r2SCAN run on LaNi2Au3 (P6/mmm) finished: principal component of the electric field gradient at the gold site = -21.5 ×10²¹ V/m², Au quadrupolar asymmetry parameter ηQ = 0.97, magnitude of CQ(Au) = 285 MHz, highest-frequency Au NQR line = 163 MHz
r2SCAN run on IrNiSc2 (P4/mmm) finished: principal component of the electric field gradient at the iridium site = -7.48 ×10²¹ V/m², Ir quadrupolar asymmetry parameter ηQ = 0.00, magnitude of CQ(Ir) = 148 MHz, highest-frequency Ir NQR line = 73.8 MHz
r2SCAN run on Pt6IrCo (I4/mmm) finished: principal component of the electric field gradient at the iridium site = -6.08 ×10²¹ V/m², Ir quadrupolar asymmetry parameter ηQ = 0.00
r2SCAN run on PtIr9Rh2 (P4/mmm) finished: principal component of the electric field gradient at the platinum site = 1.00 ×10²¹ V/m², Pt quadrupolar asymmetry parameter ηQ = 0.00
r2SCAN run on AuTi6C4 (Cmcm) finished: principal component of the electric field gradient at the gold site = 24.9 ×10²¹ V/m², Au quadrupolar asymmetry parameter ηQ = 0.62, magnitude of CQ(Au) = 330 MHz, highest-frequency Au NQR line = 175 MHz
r2SCAN+rVV10 run on CuPtTe4 (P2/m) finished: principal component of the electric field gradient at the platinum site = 6.00 ×10²¹ V/m², Pt quadrupolar asymmetry parameter ηQ = 0.07
r2SCAN+rVV10 run on HgLiI3 (Cmc21) finished: principal component of the electric field gradient at the mercury site = -17.7 ×10²¹ V/m², Hg quadrupolar asymmetry parameter ηQ = 0.16
r2SCAN+rVV10 run on PaHgSrBr6 (P-31c) finished: principal component of the electric field gradient at the mercury site = 0.54 ×10²¹ V/m², Hg quadrupolar asymmetry parameter ηQ = 0.00
r2SCAN run on Cu9Au2Ge (P4/mmm) finished: principal component of the electric field gradient at the gold site = 2.28 ×10²¹ V/m², Au quadrupolar asymmetry parameter ηQ = 0.00, magnitude of CQ(Au) = 30.1 MHz, highest-frequency Au NQR line = 15.1 MHz
r2SCAN run on YIrSi2 (Immm) finished: principal component of the electric field gradient at the iridium site = -17.4 ×10²¹ V/m², Ir quadrupolar asymmetry parameter ηQ = 0.58, magnitude of CQ(Ir) = 343 MHz, highest-frequency Ir NQR line = 181 MHz
r2SCAN run on CuPt14Mo (P4/mmm) finished: principal component of the electric field gradient at the molybdenum site = -0.43 ×10²¹ V/m², magnitude of CQ(Mo) = 0.228 MHz, highest-frequency Mo NQR line = 0.068 MHz
r2SCAN+rVV10 run on HgNpO2(TeO3)2 (C2/m) finished: principal component of the electric field gradient at the mercury site = -51.5 ×10²¹ V/m², Hg quadrupolar asymmetry parameter ηQ = 0.22, magnitude of CQ(Hg) = 482 MHz, highest-frequency Hg NQR line = 243 MHz
r2SCAN run on Pt2Ba (P6/mmm) finished: principal component of the electric field gradient at the platinum site = 8.12 ×10²¹ V/m², Pt quadrupolar asymmetry parameter ηQ = 0.00
r2SCAN run on Y4PtZn3 (P4/mmm) finished: principal component of the electric field gradient at the platinum site = -6.63 ×10²¹ V/m², Pt quadrupolar asymmetry parameter ηQ = 0.00
r2SCAN run on ScPtAl5 (P4/mmm) finished: principal component of the electric field gradient at the platinum site = 8.06 ×10²¹ V/m², Pt quadrupolar asymmetry parameter ηQ = 0.00
r2SCAN run on ordered AuIn0.5Al1.5 (P-4m2) finished: principal component of the electric field gradient at the gold site = 2.05 ×10²¹ V/m², Au quadrupolar asymmetry parameter ηQ = 0.92, magnitude of CQ(Au) = 27.1 MHz, highest-frequency Au NQR line = 15.3 MHz
r2SCAN run on AuY2Ge (P21/m) finished: principal component of the electric field gradient at the gold site = -14.8 ×10²¹ V/m², Au quadrupolar asymmetry parameter ηQ = 0.85, magnitude of CQ(Au) = 196 MHz, highest-frequency Au NQR line = 109 MHz
r2SCAN run on Au2PtLa5 (Pbam) finished: principal component of the electric field gradient at the platinum site = 31.3 ×10²¹ V/m², Pt quadrupolar asymmetry parameter ηQ = 0.27, principal component of the electric field gradient at the gold site = 12.6 ×10²¹ V/m², Au quadrupolar asymmetry parameter ηQ = 0.52, magnitude of CQ(Au) = 167 MHz, highest-frequency Au NQR line = 87.1 MHz
r2SCAN run on CuPtRhTa (I-4m2) finished: principal component of the electric field gradient at the rhodium site = 1.31 ×10²¹ V/m²
r2SCAN run on NaHgRhF6 (P-31c) finished: principal component of the electric field gradient at the mercury site = 4.47 ×10²¹ V/m², Hg quadrupolar asymmetry parameter ηQ = 0.00
r2SCAN run on La4PtSn (P21/m) finished: principal component of the electric field gradient at the platinum site = 22.8 ×10²¹ V/m², Pt quadrupolar asymmetry parameter ηQ = 0.26, Sn quadrupolar asymmetry parameter ηQ = 0.64
r2SCAN+rVV10 run on OsRb2Cl6 (I4/mmm) finished: principal component of the electric field gradient at the osmium site = 35.0 ×10²¹ V/m², Os quadrupolar asymmetry parameter ηQ = 0.00
r2SCAN run on Sn2Pt (P21/c) finished: principal component of the electric field gradient at the platinum site = 8.00 ×10²¹ V/m², Pt quadrupolar asymmetry parameter ηQ = 0.67
r2SCAN run on AuPd2Ca2 (Immm) finished: principal component of the electric field gradient at the gold site = 26.9 ×10²¹ V/m², Au quadrupolar asymmetry parameter ηQ = 0.79, magnitude of CQ(Au) = 356 MHz, highest-frequency Au NQR line = 196 MHz